First-principles data

diamond cubic Si [Fd-3m], interstitial Ti, charge 0, spin 1, about C3v symmetry, nucleus: Si with 4 Si at 2.33 to 2.36 Å, 4.8 Å from the atom with the most spin, mean of 3 alike; HSE (remark: the ground state is unsure; the isotropic part lacks core polarization); weakest principal silicon-29 hyperfine coupling -14.9 MHz; middle principal silicon-29 HFC value by magnitude -14.9 MHz; ²⁹Si principal hyperfine coupling constant of largest magnitude -16.3 MHz
4H-silicon carbide, As_Si-B_C, 4H polytype, charge +1, spin 1/2, on the quasi-cubic site of C and the quasi-cubic site of Si, about C1 symmetry, nucleus: Si with 4 C at 1.88 to 1.90 Å, 4.75 Å from the atom with the most spin; HSE (remark: probably depends on the cell's size; rough, as it's sensitive to the k-mesh; the isotropic part lacks core polarization); weakest principal silicon-29 hyperfine coupling 4.46 MHz; middle principal silicon-29 HFC value by magnitude 14.0 MHz; ²⁹Si principal hyperfine coupling constant of largest magnitude 14.6 MHz
beta-silicon nitride, O_N-Si_N, charge -1, spin 1/2, on the N site with 3 Si at a mean 1.74 Å and the N site with 3 Si at a mean 1.74 Å, about C1 symmetry, nucleus: Si with 3 N at 1.75 to 1.78 Å, with the most spin; HSE (remark: the isotropic part lacks core polarization); weakest principal silicon-29 hyperfine coupling -1011 MHz; middle principal silicon-29 HFC value by magnitude -1012 MHz; ²⁹Si principal hyperfine coupling constant of largest magnitude -1157 MHz